Formula & Space group & Functional & Result \\
\hline
AgCrZrS4 (silver chromium zirconium sulfide) & P2/m & DFT (r2SCAN) & Zr a-axis RMS displacement at 298 K 0.100 Å; b-axis RMS displacement of Zr at 298 K 0.085 Å; rms displacement of Zr along c at 298 K 0.113 Å; S a-axis RMS displacement at 298 K 0.092 Å; b-axis RMS displacement of S at 298 K 0.088 Å; rms displacement of S along c at 298 K 0.095 Å \\
GdF3 (gadolinium fluoride) & Pnma & DFT (r2SCAN) & Gd a-axis RMS displacement at 298 K 0.065 Å; b-axis RMS displacement of Gd at 298 K 0.062 Å; rms displacement of Gd along c at 298 K 0.070 Å; F a-axis RMS displacement at 298 K 0.091 Å; b-axis RMS displacement of F at 298 K 0.093 Å; rms displacement of F along c at 298 K 0.096 Å \\
MgFe3Cr8O16 (magnesium iron chromium oxide) & P-4m2 & r²SCAN+U & rms displacement of Mg along c at 298 K 0.068 Å; √⟨u_⊥c²⟩ of Mg at 298 K 0.070 Å; rms displacement of Fe along c at 298 K 0.066 Å; √⟨u_⊥c²⟩ of Fe at 298 K 0.085 Å; rms displacement of Cr along c at 298 K 0.058 Å; √⟨u_⊥c²⟩ of Cr at 298 K 0.058 Å \\
K3Fe2Se4 (potassium iron selenide) & Pnma & r²SCAN+rVV10 & K a-axis RMS displacement at 298 K 0.150 Å; b-axis RMS displacement of K at 298 K 0.160 Å; rms displacement of K along c at 298 K 0.148 Å; Fe a-axis RMS displacement at 298 K 0.118 Å; b-axis RMS displacement of Fe at 298 K 0.110 Å; rms displacement of Fe along c at 298 K 0.121 Å \\
ordered Ba0.5Ca0.5Al2O4 & Imm2 & DFT (r2SCAN) & Ba a-axis RMS displacement at 298 K 0.082 Å; b-axis RMS displacement of Ba at 298 K 0.083 Å; rms displacement of Ba along c at 298 K 0.108 Å; Ca a-axis RMS displacement at 298 K 0.089 Å; b-axis RMS displacement of Ca at 298 K 0.083 Å; rms displacement of Ca along c at 298 K 0.081 Å \\
AgMg2GaTe4 (silver magnesium gallium telluride) & I-42m & r²SCAN+rVV10 & rms displacement of Te along c at 298 K 0.130 Å; √⟨u_⊥c²⟩ of Te at 298 K 0.127 Å \\
NaZnHP2O7 & P-1 & DFT (r2SCAN) & H a-axis RMS displacement at 298 K 0.138 Å; b-axis RMS displacement of H at 298 K 0.153 Å; rms displacement of H along c at 298 K 0.136 Å; P a-axis RMS displacement at 298 K 0.073 Å; b-axis RMS displacement of P at 298 K 0.074 Å; rms displacement of P along c at 298 K 0.080 Å \\
CaCrTi(PO4)3 & R3c & r²SCAN+U & rms displacement of Ca along c at 298 K 0.066 Å; √⟨u_⊥c²⟩ of Ca at 298 K 0.117 Å; rms displacement of Cr along c at 298 K 0.058 Å; √⟨u_⊥c²⟩ of Cr at 298 K 0.066 Å; rms displacement of Ti along c at 298 K 0.058 Å; √⟨u_⊥c²⟩ of Ti at 298 K 0.067 Å \\
CaY2Ge4O12 & Cmme & DFT (r2SCAN) & Ca a-axis RMS displacement at 298 K 0.069 Å; b-axis RMS displacement of Ca at 298 K 0.123 Å; rms displacement of Ca along c at 298 K 0.090 Å; Y a-axis RMS displacement at 298 K 0.088 Å; b-axis RMS displacement of Y at 298 K 0.064 Å; rms displacement of Y along c at 298 K 0.074 Å \\
CsDyZnSe3 & Cmcm & r²SCAN+rVV10 & Cs a-axis RMS displacement at 298 K 0.132 Å; b-axis RMS displacement of Cs at 298 K 0.127 Å; rms displacement of Cs along c at 298 K 0.178 Å; Dy a-axis RMS displacement at 298 K 0.088 Å; b-axis RMS displacement of Dy at 298 K 0.119 Å; rms displacement of Dy along c at 298 K 0.091 Å \\
Gd3FeAlS7 (gadolinium iron aluminum sulfide) & P6_3 & DFT (r2SCAN) & rms displacement of S along c at 298 K 0.092 Å; √⟨u_⊥c²⟩ of S at 298 K 0.092 Å \\
SmPS & Pnma & DFT (r2SCAN) & S a-axis RMS displacement at 298 K 0.075 Å; b-axis RMS displacement of S at 298 K 0.073 Å; rms displacement of S along c at 298 K 0.082 Å \\
BaFe2Se3 & Pmc21 & r²SCAN+rVV10 & Se a-axis RMS displacement at 298 K 0.108 Å; b-axis RMS displacement of Se at 298 K 0.123 Å; rms displacement of Se along c at 298 K 0.131 Å \\
Sm4N2S3 & C2/m & DFT (r2SCAN) & S a-axis RMS displacement at 298 K 0.085 Å; b-axis RMS displacement of S at 298 K 0.077 Å; rms displacement of S along c at 298 K 0.086 Å \\
Ni-In compound Ni2In3 & P-3m1 & DFT (r2SCAN) & rms displacement of Ni along c at 298 K 0.081 Å; √⟨u_⊥c²⟩ of Ni at 298 K 0.092 Å; rms displacement of In along c at 298 K 0.083 Å; √⟨u_⊥c²⟩ of In at 298 K 0.088 Å \\
Ba2RhOF6 & Cc & DFT (r2SCAN) & O a-axis RMS displacement at 298 K 0.113 Å; b-axis RMS displacement of O at 298 K 0.099 Å; rms displacement of O along c at 298 K 0.071 Å; F a-axis RMS displacement at 298 K 0.119 Å; b-axis RMS displacement of F at 298 K 0.120 Å; rms displacement of F along c at 298 K 0.115 Å \\